First-principles data

Within PBE0-D3(BJ) on r2SCAN+rVV10 geometries, the reaction Ti-O + H2O → Ti-OH + H-O of one molecule with one Ti-O bond in SrTiO3 in non-crystalline form (for one 1.87 Å bond taken as typical, with O (coordinated to 2 Ti and 2 Sr, at 89°, 91° and 136° to the bond) displaced from the attacked Ti (4-fold coordinated by O)) (remark: a learned potential made the glass) is found to have a computed supercell bandgap at the Γ point prior to insertion of the molecule of 5.25 eV, a computed Eg(Γ) of the cell in the reactant complex of 5.23 eV and a computed band gap Eg of the simulation cell (Γ point, product) of 5.39 eV. The reaction P-O + NH3 → P-NH2 + H-O of one molecule with one P-O bond in borophosphosilicate glass (Si28B6P4O75, B:P:Si = 3:2:14) (at a representative 1.57 Å P–O bond, attacked P coordinated by 4 O, leaving O by 1 P and 1 Si, P–O–Si angle 138°) was studied in PBE0-D3(BJ) on r2SCAN+rVV10 geometries (remark: the glass is a bond-switching model), where its computed supercell bandgap at the Γ point prior to insertion of the molecule equals 7.73 eV, its computed Eg(Γ) of the cell in the reactant complex equals 7.67 eV and its computed band gap Eg of the simulation cell (Γ point, product) equals 7.33 eV. Within PBE0-D3(BJ) on r2SCAN+rVV10 geometries, the reaction Si-H + NH3 → Si-NH2 + H2 of one molecule with one Si-H bond in hydrogenated amorphous silicon nitride (SiN:H) with 20% H (modelled as Si44N62H26) (at one 1.48 Å bond picked as typical, with the attacked Si bonded to H at 1.48, N at 1.71, N at 1.75 and N at 1.75 Å, and the leaving H to 1 Si) (remark: the glass is a bond-switching model; the highest of 2 saddles) is found to have a computed transition-state band gap at Γ of 5.24 eV. The reaction Hf-N + NH3 → Hf-NH2 + H-N of one molecule with one Hf-N bond in amorphous Hf2Si2O5N2 (at one 2.06 Å bond picked for a low transition state, with the attacked Hf bonded to 3 O and 2 N, and the leaving N to 4 Hf at angles of 94°, 103° and 136° to the bond) was studied in r2SCAN+rVV10 (remark: a learned potential made the glass; the attacked bond doesn't fully break), where its computed transition-state band gap at Γ equals 3.35 eV and its computed band gap Eg of the simulation cell (Γ point, product) equals 3.38 eV. Within r2SCAN+rVV10, the reaction Si-O + H2 → Si-H + H-O of one molecule with one Si-O bond in HfSiO4 in non-crystalline form (single site chosen for a low-energy product: bond length 1.6 Å, Si under attack with 4 O neighbors, departing O with 2 Si neighbors and a bond angle of 130°) (remark: a learned potential made the glass; the attacked bond doesn't fully break) is found to have a computed transition-state band gap at Γ of 4.88 eV and a computed band gap Eg of the simulation cell (Γ point, product) of 4.93 eV. Within PBE0-D3(BJ) on r2SCAN+rVV10 geometries, the reaction Si-O + H2O → Si-OH + H-O of one molecule with one Si-O bond in SiOₓ (amorphous, x = 1.5, cell formula Si44O66) (at a typical Si–O–Si linkage of 124°, breaking bond 1.64 Å, target Si bonded to 4 O, leaving O to 2 Si) (remark: the glass is a bond-switching model; the highest of 2 saddles; a higher saddle may lie on the way) is found to have a computed transition-state band gap at Γ of 4.94 eV. The reaction B-C + HF → B-F + H-C of one molecule with one B-C bond in amorphous SiBCN with 8 at.% H (Si28B24N54C8H10 model) (local environment of one bond selected as typical: 1.61 Å long, 2 N and 1 C on the attacked B, 1 B and 3 Si on the outgoing C, whose other bonds lie at 102°, 110° and 132° to it) was studied in r2SCAN+rVV10 (remark: the glass is a bond-switching model; this glass's gap and easiest reactions may be those of defects), where its computed supercell bandgap at the Γ point prior to insertion of the molecule equals 2.74 eV, its computed Eg(Γ) of the cell in the reactant complex equals 2.76 eV, its computed transition-state band gap at Γ equals 2.71 eV and its computed band gap Eg of the simulation cell (Γ point, product) equals 2.73 eV. The reaction Si-H + H2O → Si-OH + H2 of one molecule with one Si-H bond in hydrogenated amorphous silicon, with 10% H (modelled as H12Si108) (at one 1.5 Å bond picked for a low product, with the attacked Si bonded to 1 H and 3 Si, and the leaving H to 1 Si) was studied in r2SCAN+rVV10 (remark: a learned potential made the glass), where its computed supercell bandgap at the Γ point prior to insertion of the molecule equals 1.17 eV, its computed Eg(Γ) of the cell in the reactant complex equals 1.17 eV, its computed transition-state band gap at Γ equals 1.19 eV and its computed band gap Eg of the simulation cell (Γ point, product) equals 1.16 eV. The reaction Si-O + HF → Si-F + H-O of one molecule with one Si-O bond in low-k organosilicate glass (SiCOH) with a 1:1 CH3:Si ratio (Si22C22O33H66 supercell) (attack on Si bonded to 2 O and 2 C, cleaving one 1.64 Å bond to O that bridges 2 Si at 137°, site chosen for low TS energy) was studied in PBE0-D3(BJ) on r2SCAN+rVV10 geometries (remark: the glass is a bond-switching model; the highest of 2 saddles), where its computed transition-state band gap at Γ equals 7.56 eV. Within PBE0-D3(BJ) on r2SCAN+rVV10 geometries, the reaction Si-N + H2O → Si-OH + H-N of one molecule with one Si-N bond in non-crystalline SiCN hydrogenated to 21 at.% H (cell formula Si46N32C26H28) (one site selected as typical, initial bond length 1.79 Å, attacked Si linked to 3 N and 1 C, leaving-group N to 3 Si at 116° and 120° to the bond being broken) (remark: the glass is a bond-switching model; this glass's gap and easiest reactions may be those of defects; the attacked bond doesn't fully break; a higher saddle may lie on the way) is found to have a computed transition-state band gap at Γ of 4.69 eV. Within r2SCAN+rVV10, the reaction Si-F + HBr → Si-Br + HF of one molecule with one Si-F bond in fluorosilicate glass (SiOF) with 7% F (modelled as Si36F8O68) (at one 1.57 Å bond picked as typical, with the attacked Si bonded to 1 F and 3 O, and the leaving F to 1 Si) (remark: the glass is a bond-switching model) is found to have a computed supercell bandgap at the Γ point prior to insertion of the molecule of 6.42 eV, a computed Eg(Γ) of the cell in the reactant complex of 5.45 eV, a computed transition-state band gap at Γ of 5.71 eV and a computed band gap Eg of the simulation cell (Γ point, product) of 5.71 eV. The reaction P=O + NH3 → P(NH2)-OH of one molecule with one P=O bond in P2O5-SiO2 glass with an atomic ratio Si:P of 8:1 (model composition Si32P4O74) (at one 1.45 Å bond picked as typical, with the attacked P bonded to 4 O, and the double bond's O to 1 P) was studied in PBE0-D3(BJ) on r2SCAN+rVV10 geometries (remark: the glass is a bond-switching model), where its computed supercell bandgap at the Γ point prior to insertion of the molecule equals 7.79 eV, its computed Eg(Γ) of the cell in the reactant complex equals 6.74 eV, its computed transition-state band gap at Γ equals 6.74 eV and its computed band gap Eg of the simulation cell (Γ point, product) equals 7.82 eV. The reaction Si-N + NH3 → Si-NH2 + H-N of one molecule with one Si-N bond in non-crystalline SiCN hydrogenated to 39 at.% H (cell formula Si36N22C28H54) (attack on Si (linked to 3 N, 1 C) with N leaving (linked to 1 H, 2 Si, at 118° and 128° to the breaking bond), for one representative linkage of 1.72 Å) was studied in PBE0-D3(BJ) on r2SCAN+rVV10 geometries (remark: the glass is a bond-switching model), where its computed supercell bandgap at the Γ point prior to insertion of the molecule equals 5.67 eV, its computed Eg(Γ) of the cell in the reactant complex equals 5.61 eV and its computed band gap Eg of the simulation cell (Γ point, product) equals 5.74 eV. The reaction Al-O + NH3 → Al-NH2 + H-O of one molecule with one Al-O bond in amorphous Zr2Al2O7 (at one 1.78 Å bond picked as typical, with the attacked Al bonded to 5 O, and the leaving O to 2 Al and 1 Zr at angles of 95° and 136° to the bond) was studied in PBE0-D3(BJ) on r2SCAN+rVV10 geometries (remark: a learned potential made the glass; the attacked bond doesn't fully break), where its computed transition-state band gap at Γ equals 6.00 eV and its computed band gap Eg of the simulation cell (Γ point, product) equals 6.04 eV. The reaction Si-N + NH3 → Si-NH2 + H-N of one molecule with one Si-N bond in amorphous Si3N4 (at one 1.74 Å bond picked as typical, with the attacked Si bonded to 4 N, and the leaving N to 3 Si at angles of 118° and 124° to the bond) was studied in PBE0-D3(BJ) on r2SCAN+rVV10 geometries (remark: a learned potential made the glass; the highest of 2 saddles; the attacked bond doesn't fully break; a higher saddle may lie on the way), where its computed transition-state band gap at Γ equals 4.83 eV. Within PBE0-D3(BJ) on r2SCAN+rVV10 geometries, the reaction Ti-O + NH3 → Ti-NH2 + H-O of one molecule with one Ti-O bond in TiO2 in non-crystalline form (single site chosen for a low-energy product: bond length 1.79 Å, Ti under attack with 5 O neighbors, departing O with 2 Ti neighbors and a bond angle of 138°) (remark: a learned potential made the glass) is found to have a computed supercell bandgap at the Γ point prior to insertion of the molecule of 4.97 eV and a computed Eg(Γ) of the cell in the reactant complex of 5.02 eV. Within r2SCAN+rVV10, the reaction Si-CH3 + H2O → Si-OH + CH4 of one molecule with one Si-CH3 bond in amorphous hydrogenated silicon carbide (a-SiC:H) containing 42 at.% hydrogen (Si40C44H60 model) (at one 1.88 Å bond picked for a low transition state, with the attacked Si bonded to 2 C and 2 Si, and the leaving C to 3 H and 1 Si at angles of 108°, 109° and 114° to the bond) (remark: the glass is a bond-switching model) is found to have a computed supercell bandgap at the Γ point prior to insertion of the molecule of 2.84 eV, a computed Eg(Γ) of the cell in the reactant complex of 2.86 eV, a computed transition-state band gap at Γ of 2.77 eV and a computed band gap Eg of the simulation cell (Γ point, product) of 2.91 eV. The reaction Si-N + NH3 → Si-NH2 + H-N of one molecule with one Si-N bond in amorphous SiOCN with 11 at.% H (Si40O40N18C10H14 model) (for one 1.73 Å bond taken as typical, with N (3-fold coordinated by Si, at 116° and 118° to the bond) displaced from the attacked Si (coordinated to 2 O, 1 N and 1 C)) was studied in PBE0-D3(BJ) on r2SCAN+rVV10 geometries (remark: the glass is a bond-switching model; the attacked bond doesn't fully break), where its computed band gap Eg of the simulation cell (Γ point, product) equals 5.91 eV. Within r2SCAN+rVV10, the reaction Ta-O + HF → Ta-F + H-O of one molecule with one Ta-O bond in amorphous Ta2O5 (at one 1.89 Å bond picked for a low product, with the attacked Ta bonded to 6 O, and the leaving O to 2 Ta at an angle of 151° to the bond) (remark: a learned potential made the glass; the molecule splits at another bond first; the attacked bond doesn't fully break) is found to have a computed band gap Eg of the simulation cell (Γ point, product) of 3.66 eV. Within PBE0-D3(BJ) on r2SCAN+rVV10 geometries, the reaction Al-O + HF → Al-F + H-O of one molecule with one Al-O bond in HfAl2O5 in non-crystalline form (for one representative 1.84 Å Al–O bond, attacked Al coordinated by 6 O, leaving O by 3 Al, at 98° and 105° to the breaking bond) (remark: a learned potential made the glass; the molecule splits at another bond first; the attacked bond doesn't fully break) is found to have a computed band gap Eg of the simulation cell (Γ point, product) of 6.64 eV. The reaction Si-O + NH3 → Si-NH2 + H-O of one molecule with one Si-O bond in MgSiO3 in non-crystalline form (at one 1.56 Å bond picked for a low transition state and for a low product, with the attacked Si bonded to 4 O, and the leaving O to 1 Si and 1 Mg at an angle of 135° to the bond) was studied in PBE0-D3(BJ) on r2SCAN+rVV10 geometries (remark: a learned potential made the glass), where its computed supercell bandgap at the Γ point prior to insertion of the molecule equals 6.18 eV and its computed Eg(Γ) of the cell in the reactant complex equals 6.36 eV. The reaction Hf-O + CH3OH → Hf-OCH3 + H-O of one molecule with one Hf-O bond in amorphous HfO2 (at one 2.17 Å bond picked as typical, with the attacked Hf bonded to 7 O, and the leaving O to 4 Hf at angles of 101°, 106° and 130° to the bond) was studied in PBE0-D3(BJ) on r2SCAN+rVV10 geometries (remark: a learned potential made the glass; the attacked bond doesn't fully break; a higher saddle may lie on the way), where its computed transition-state band gap at Γ equals 6.29 eV. The reaction Si-CH3 + H2 → Si-H + CH4 of one molecule with one Si-CH3 bond in Si27C18O45H54 model of organosilicate glass (SiCOH) with a methyl-to-silicon ratio of 2:3 (for one representative 1.83 Å Si–C bond, attacked Si coordinated by 3 O and 1 C, leaving C by 3 H and 1 Si, at 109°, 110° and 113° to the breaking bond) was studied in r2SCAN+rVV10 (remark: the glass is a bond-switching model), where its computed supercell bandgap at the Γ point prior to insertion of the molecule equals 6.12 eV, its computed Eg(Γ) of the cell in the reactant complex equals 6.18 eV, its computed transition-state band gap at Γ equals 4.98 eV and its computed band gap Eg of the simulation cell (Γ point, product) equals 6.16 eV. The reaction Si-O + H2O → Si-OH + H-O of one molecule with one Si-O bond in amorphous CaMgSi2O6 (at one 1.68 Å bond picked as typical, with the attacked Si bonded to 4 O, and the leaving O to 2 Si and 1 Ca at angles of 89° and 124° to the bond) was studied in PBE0-D3(BJ) on r2SCAN+rVV10 geometries (remark: a learned potential made the glass), where its computed supercell bandgap at the Γ point prior to insertion of the molecule equals 6.59 eV, its computed Eg(Γ) of the cell in the reactant complex equals 6.61 eV, its computed transition-state band gap at Γ equals 6.48 eV and its computed band gap Eg of the simulation cell (Γ point, product) equals 6.53 eV.